DFT results

compound & case & method & remark & result \\
\hline
amorphous SiO2 with 4.1 OH per nm² & reaction O-H* + Ru(chd)(CO)3 → O-Ru(CO)3(chd·H)* (Ru(chd)(CO)3 = tricarbonyl(1,3-cyclohexadiene)ruthenium) at a full inhibitor layer of butylphosphonic acid (bound by BuPO3H2 + OH* → PC4H10O3* + H2O; 3.4 per nm²), less one molecule per cell,, 1.45 nm² cell & optB88-vdW//r2SCAN+rVV10 & not checked against measurements; one patch of a glass that a learned potential made; the slab has a lower form & transition-state energy (relative to the separated reactants) 1.48 eV; activation barrier (from the adsorbed state) 2.59 eV; shift of the transition-state energy by the inhibitor (inhibited less uninhibited surface, each at its best site) 1.83 eV; reaction energy (from the separated reactants to the adsorbed products) 0.25 eV \\
a-Si$_{3}$N$_{4}$ with 4.3 NH$_{2}$/nm² and 4.3 NH/nm² & reaction [C5H7O2]* + Ru(dmpd)2 → dmpd* + [C5H7O2]Ru(dmpd) (Ru(dmpd)2 = bis(2,4-dimethylpentadienyl)ruthenium) at a full inhibitor layer of acetylacetone (enol) (bound by Hacac + NH2* → C5H7O2* + NH3; 3.4 per nm²), less one molecule per cell,, slab cell with a surface area of 1.16 nm² & optB88-vdW//r2SCAN+rVV10 & not checked against measurements; from a constrained structure, not a true saddle; its edge-sharing tetrahedra may be unusually reactive; one patch of a glass that a learned potential made; the slab has a lower form & transition-state energy (relative to the separated reactants) 6.02 eV; activation barrier (from the adsorbed state) 7.19 eV \\